Computed values

HZO (#7), Al-W pair (Al_Hf–W_Hf), polar orthorhombic phase, Hf and Zr in alternate (001) planes, charge 0, spin 1/2, about C1 symmetry, nucleus: O with 1 Al at 2.07 Å, 2 Zr at 2.16 to 2.35 Å and 1 W at 2.23 Å, 2.23 Å from the atom with the most spin
functional: r2SCAN on HSE06 geometries
remark: in a test radical the isotropic part was over 25% off the all-electron value
¹⁷O Fermi contact term: -5.01 MHz
¹⁷O anisotropic HFCC A_aniso (A∥ = A_iso + 2A_aniso): -4.09 MHz

β-gallium oxide (#12), Li-N pair (Li_Ga–N_O), charge +2, spin 1/2, on the Ga site with 4 O at a mean 1.84 Å and the O site with 3 Ga at a mean 1.87 Å, about C1 symmetry, nucleus: O with 1 N at 1.34 Å, 1 Li at 1.88 Å and 1 Ga at 2.15 Å, 1.34 Å from the atom with the most spin
functional: DFT-HSE06
¹⁷O Fermi contact term: -19.9 MHz
¹⁷O anisotropic HFCC A_aniso (A∥ = A_iso + 2A_aniso): -34.5 MHz
oxygen-17 quadrupole coupling constant (QCC): -13.2 MHz
EFG asymmetry (Vxx − Vyy)/Vzz: 0.27
integrated spin magnetization in the atom's Voronoi volume: 0.184 electrons
integrated s spin density inside the atomic PAW sphere: 0.003 electrons

monoclinic zirconia, Mn atom occupying a Zr lattice site, charge +1, spin 2, about C1 symmetry, nucleus: O with 3 Zr at 2.05 to 2.19 Å, 4.1 Å from the atom with the most spin
functional: r2SCAN on HSE06 geometries
remark: in a test radical the isotropic part was over 25% off the all-electron value
¹⁷O Fermi contact term: -2.13 MHz
¹⁷O anisotropic HFCC A_aniso (A∥ = A_iso + 2A_aniso): -1.99 MHz

alpha-alumina, Sc atom occupying an Al lattice site, charge -1, spin 1/2, about C1 symmetry, nucleus: O with 3 Al at 1.81 to 1.95 Å and 1 Sc at 2.19 Å, 2.19 Å from the atom with the most spin, the 3rd highest in isotropic coupling's size of 3 such
functional: PBEsol on HSE06 geometries
¹⁷O Fermi contact term: -20.0 MHz
¹⁷O anisotropic HFCC A_aniso (A∥ = A_iso + 2A_aniso): -0.91 MHz
oxygen-17 quadrupole coupling constant (QCC): 2.61 MHz
integrated spin magnetization in the atom's Voronoi volume: 0.014 electrons

monoclinic hafnium oxide, Al-Cu pair (Al_Hf–Cu_i), charge +1, spin 1/2, about C1 symmetry, nucleus: O with 1 Cu at 1.90 Å, 1 Al at 2.13 Å and 2 Hf at 2.18 to 2.25 Å, 1.9 Å from the atom with the most spin
functional: PBEsol on HSE06 geometries
¹⁷O Fermi contact term: -25.4 MHz
¹⁷O anisotropic HFCC A_aniso (A∥ = A_iso + 2A_aniso): -20.7 MHz
oxygen-17 quadrupole coupling constant (QCC): -3.54 MHz
integrated spin magnetization in the atom's Voronoi volume: 0.126 electrons

C-type yttrium oxide, Ge-vacancy pair (Ge_Y–V_O), charge 0, spin 1/2, on the Y site with 6 O at a mean 2.28 Å, about C1 symmetry, nucleus: O with 4 Y at 2.21 to 2.35 Å, 3.86 Å from the atom with the most spin
functional: PBEsol on HSE06 geometries
remark: this charge is never the stable one
¹⁷O Fermi contact term: -11.1 MHz
¹⁷O anisotropic HFCC A_aniso (A∥ = A_iso + 2A_aniso): -2.72 MHz
integrated spin magnetization in the atom's Voronoi volume: 0.040 electrons

zircon-type hafnium silicate, N-Y pair (N_O–Y_Hf), charge 0, spin 1, about Cs symmetry, nucleus: O with 1 Si at 1.58 Å, 1 Hf at 2.13 Å and 1 Y at 2.38 Å, 2.61 Å from the atom with the most spin
functional: DFT-HSE06
¹⁷O Fermi contact term: -2.90 MHz
¹⁷O anisotropic HFCC A_aniso (A∥ = A_iso + 2A_aniso): -2.71 MHz
oxygen-17 quadrupole coupling constant (QCC): -3.14 MHz
EFG asymmetry (Vxx − Vyy)/Vzz: 0.54
integrated spin magnetization in the atom's Voronoi volume: 0.041 electrons
integrated s spin density inside the atomic PAW sphere: 0.001 electrons

rutile germanium dioxide, Zn atom occupying a Ge lattice site, charge +1, spin 3/2, about C2h symmetry, nucleus: O with 3 Ge at 1.89 to 1.90 Å, 2.62 Å from the atom with the most spin, mean of 4 alike
functional: r2SCAN on HSE06 geometries
remark: in a test radical the isotropic part was over 25% off the all-electron value
¹⁷O Fermi contact term: -1.77 MHz
¹⁷O anisotropic HFCC A_aniso (A∥ = A_iso + 2A_aniso): -2.56 MHz

anatase TiO2 (I41/amd), Mn on Ti's site, charge -1, spin 2, about D2d symmetry, nucleus: O with 2 Ti at 1.85 to 1.92 Å and 1 Mn at 2.02 Å, 2.02 Å from the atom with the most spin, mean of 4 alike
functional: DD-PBE0 on HSE06 geometries
¹⁷O Fermi contact term: -10.5 MHz
¹⁷O anisotropic HFCC A_aniso (A∥ = A_iso + 2A_aniso): -0.63 MHz
oxygen-17 quadrupole coupling constant (QCC): -1.48 MHz
integrated spin magnetization in the atom's Voronoi volume: 0.037 electrons

hexagonal lanthanum oxide, Hf-vacancy pair (Hf_La–V_O), charge -3, spin 1, on the O site with 4 La at a mean 2.39 Å, about Cs symmetry, nucleus: O with 1 Hf at 2.04 Å and 3 La at 2.43 to 2.61 Å, 2.61 Å from the atom with the most spin
functional: DD-PBE0 on HSE06 geometries
remark: the ground state is unsure
¹⁷O Fermi contact term: -2.82 MHz
¹⁷O anisotropic HFCC A_aniso (A∥ = A_iso + 2A_aniso): -1.98 MHz
integrated spin magnetization in the atom's Voronoi volume: 0.095 electrons

wurtzite zinc oxide, Cu-Sn pair (Cu_Zn–Sn_Zn), charge +2, spin 1/2, about C1 symmetry, nucleus: O with 4 Zn at 1.96 to 1.98 Å, 4.88 Å from the atom with the most spin
functional: DD-PBE0 on HSE06 geometries
¹⁷O Fermi contact term: -1.54 MHz
¹⁷O anisotropic HFCC A_aniso (A∥ = A_iso + 2A_aniso): -0.70 MHz
oxygen-17 quadrupole coupling constant (QCC): -0.26 MHz
integrated spin magnetization in the atom's Voronoi volume: 0.004 electrons

zircon (ZrSiO4), La-La pair (La_Zr–La_Zr), charge -1, spin 1/2, about Cs symmetry, nucleus: O with 1 Si at 1.60 Å, 1 Zr at 2.14 Å and 1 La at 2.53 Å, 2.44 Å from the atom with the most spin
functional: r2SCAN on HSE06 geometries
remark: in a test radical the isotropic part was over 25% off the all-electron value
¹⁷O Fermi contact term: -17.9 MHz
¹⁷O anisotropic HFCC A_aniso (A∥ = A_iso + 2A_aniso): -26.4 MHz

α-quartz silica (#154), Ge-Cu pair (Ge_Si–Cu_i), charge 0, spin 1/2, about C1 symmetry, nucleus: O with 1 Si at 1.60 Å and 1 Ge at 1.81 Å, 3.2 Å from the atom with the most spin
functional: DD-PBE0 on HSE06 geometries
remark: this charge is never the stable one
¹⁷O Fermi contact term: -84.4 MHz
¹⁷O anisotropic HFCC A_aniso (A∥ = A_iso + 2A_aniso): -20.7 MHz
oxygen-17 quadrupole coupling constant (QCC): -4.80 MHz
integrated spin magnetization in the atom's Voronoi volume: 0.121 electrons

bixbyite indium oxide (#206), Ti-O pair (Ti_In–O_i), charge +2, spin 1/2, on the In site with 6 O at a mean 2.19 Å, about C1 symmetry, nucleus: O with 1 Ti at 1.92 Å and 3 In at 2.23 to 2.36 Å, 2.46 Å from the atom with the most spin
functional: PBEsol on HSE06 geometries
¹⁷O Fermi contact term: -0.76 MHz
¹⁷O anisotropic HFCC A_aniso (A∥ = A_iso + 2A_aniso): -8.01 MHz
oxygen-17 quadrupole coupling constant (QCC): 1.74 MHz
integrated spin magnetization in the atom's Voronoi volume: 0.052 electrons

MgO (Fm-3m), F on O's site next to a vacancy of Mg, charge +2, spin 3/2, about C2v symmetry, nucleus: O with 5 Mg at 2.13 to 2.25 Å, 2.96 Å from the atom with the most spin
functional: DD-PBE0 on HSE06 geometries
remark: HSE06, which gave the structure, may spread the hole too far
¹⁷O Fermi contact term: -17.1 MHz
¹⁷O anisotropic HFCC A_aniso (A∥ = A_iso + 2A_aniso): -40.1 MHz
oxygen-17 quadrupole coupling constant (QCC): -15.3 MHz
integrated spin magnetization in the atom's Voronoi volume: 0.822 electrons